crystal & system & functional & remark & result \\
\hline
amorphous Si3N4 surface with 4.3 NH2 nm⁻² and 4.3 NH nm⁻² & reaction RuO4 → RuO4* (in which the surface's Si-N bond parts) at a full inhibitor layer of butylamine (bound by BuNH2 → C4H11N*; 1.7 per nm²), slab cell with a surface area of 1.16 nm² & optB88-vdW//r2SCAN+rVV10 & not checked against measurements; from a constrained structure, not a true saddle; its edge-sharing tetrahedra may be unusually reactive; one patch of a glass that a learned potential made; the adsorbed precursor is ionized, so this holds only at about one per cell; the slab has a lower form & activation barrier (from the adsorbed state) 4.32 eV \\
aminated monoclinic HfO2(001), with 3.8 bridging NH2 and 3.8 bridging OH per nm² & etch step *Hf + *OH + HI(g) → *Hf-I + H2O(g) (HI turning OH into H2O), 1.06 nm² cell & HSE06-D3(BJ)//r2SCAN+rVV10 & not checked against measurements; the surface is metastable, as it has a lower form & activation barrier (from the adsorbed state) 0.09 eV; transition-state energy (relative to the separated reactants) -0.32 eV \\
Si(111), with one H on each top Si atom & etch step (*Si)SiH2F + HCl(g) → *SiH + SiH2ClF(g) (HCl breaking the last Si-Si back bond), 1.15 nm² cell & rev-vdW-DF2//r2SCAN+rVV10 & r2SCAN+rVV10 missed its lab check on barriers & activation barrier (from the adsorbed state) 1.19 eV; transition-state energy (relative to the separated reactants) 0.98 eV; reverse barrier (from the adsorbed products) 1.89 eV \\
(101)-oriented α-cristobalite SiO2 with 4.9 single surface silanol groups per square nanometer & etch step (*O)3SiF + HF(g) + MeOH(g) → (*O)2SiF2 + *OH + CH3OH(g) (HF breaking the Si-O back bond, with MeOH as the proton's relay), 1.63 nm² slab model & HSE06-D3(BJ)//r2SCAN+rVV10 & r2SCAN+rVV10 missed its lab check on barriers & activation barrier (from the adsorbed state) 1.68 eV; transition-state energy (relative to the separated reactants) 0.24 eV; reverse barrier (from the adsorbed products) 0.61 eV \\
clean p(2×2)-reconstructed Si0.5Ge0.5(100) surface with asymmetric dimers & reaction PH3 → PH2* + H*, slab cell with a surface area of 1.22 nm² & rev-vdW-DF2//r2SCAN+rVV10 & r2SCAN+rVV10 missed its lab check on barriers; a lower path may exist; one random arrangement of the alloy & activation barrier (from the adsorbed state) 0.51 eV; transition-state energy (relative to the separated reactants) -0.53 eV \\
clean (110) facet of W & reaction SiMe3Cl → SiMe3* + Cl* (SiMe3Cl = chlorotrimethylsilane), slab cell with a surface area of 1.13 nm² & optB88-vdW//r2SCAN+rVV10 & r2SCAN+rVV10 missed its lab check on barriers & activation barrier (from the adsorbed state) 0.56 eV; transition-state energy (relative to the separated reactants) -0.16 eV \\